* Y₇Hg₂Te₂ [Imm2, #44]: r2SCAN+rVV10 E_form -0.84 eV atom⁻¹
* MnCo₄Ga₅ [P4/mmm, #123]: r2SCAN+DMFT at 600 K with a fixed double counting, paramagnetic, from the conductivity under 0.5 eV effective plasma frequency ωp from the DMFT optical spectral weight below 0.5 eV 3.81 eV
* Cu₂GaAlS₄ [I-4, #82], temperature: 300, mass of: Al, mass: 69.7: Boltzmann equation in the hybrid HSE06, with Al's mass set to 69.7 HSE06 Boltzmann-transport mean phonon thermal conductivity at 300 K with mass substitution on one element 8.81 W/mK, lattice thermal conductivity along the most conductive direction at 300 K from the Boltzmann transport equation (HSE06, atomic mass of one element changed) 9.41 W/mK, smallest principal value of the HSE06 BTE lattice thermal conductivity tensor at 300 K with the mass of one element artificially altered 8.51 W/mK, lattice thermal conductivity anisotropy ratio κ_max/κ_min at 300 K (BTE, HSE06, one element's mass changed) 1.11, isotopically pure κ_lat at 300 K (orientational average, phonon BTE, HSE06, mass substitution on one element) 8.85 W/mK, mean relative phonon linewidth at 300 K (BTE, HSE06, one element's mass changed) 3.34 %
* Hf₂MoIr [Fm-3m, #225]: r2SCAN E_form -0.66 eV atom⁻¹
* Mo₃S₃Br [R-3, #148]: r2SCAN+rVV10, from the Fermi surface mean plasma frequency 1.61 eV
* Ba₂PdGa [R3m, #160]: rev-vdW-DF2 magnetic moment per atom 0.00 μB/atom
* Lu₂Hf₂O₇ [C2/m, #12]: r2SCAN bulk modulus B 119 GPa
* YAs₅O₁₄ [Pnma, #62]: HSE06 calculated electronic band gap 4.89 eV
* ordered Mg₀.₇₅Zn₀.₂₅Se [Pmn2₁, #31], temperature: 300: r2SCAN+rVV10 phonon thermal conductivity κph in the direction where it is highest, from the Boltzmann equation with r2SCAN at 300 K 11.95 W/mK, r2SCAN-BTE orientationally averaged lattice thermal conductivity at 300 K in the isotopically pure limit 12.33 W/mK, four-phonon contribution to the total scattering rate of heat-carrying phonons at 300 K (dispersion-corrected r2SCAN) 16.2 %, phonon MFP at 50% of cumulative κL at 300 K from the Boltzmann transport equation with r2SCAN 116.4 nm, lattice thermal conductivity κa at 300 K from r2SCAN BTE calculations 11.66 W/mK, lattice thermal conductivity along the b axis at 300 K (BTE, r2SCAN) 11.48 W/mK
* Pd₃CuGa₄ [R3, #146]: r2SCAN E_form -0.52 eV atom⁻¹
* Y₅BiP₄ [R-3m, #166]: r2SCAN+rVV10 E_form -1.72 eV atom⁻¹
* Ni7Pt [Fm-3m]: Meep, on r2SCAN wire grid polarizer contrast ratio at 365 nm 23.6 dB, optical transmission through the wire-grid polarizer (WGP) at 365 nm 70 %
* ordered SnTe₀.₂₅S₀.₇₅ [Pm, #6]: r2SCAN bulk modulus B 24 GPa
* PuFeAl [P-62m, #189]: r2SCAN calculated electronic band gap 0.00 eV
* GeAs₃Se₆(0001) slab [R3, #146]: r2SCAN+rVV10 γ_surf 0.19 J/m^2
* Sc₃GaO₆ [R-3, #148]: AMSET without the carriers' screening of phonons (r2SCAN's bands fitted to HSE06's, with spin-orbit coupling) relative contribution of polar optical phonons to hole scattering in the pure crystal at 900 K 94 %, p-type power factor anisotropy at 900 K (AMSET, best-axis peak over worst-axis value at the same doping) 1.8, (S²σ)_max for hole doping along the highest-PF axis (AMSET, T = 900 K) 3.4 μW/(cm K²), σ (p = 10¹⁹ cm⁻³, 900 K, AMSET) 1 S/cm, hole mobility at p = 10¹⁹ cm⁻³ and 900 K (AMSET) 0.0 cm² V⁻¹ s⁻¹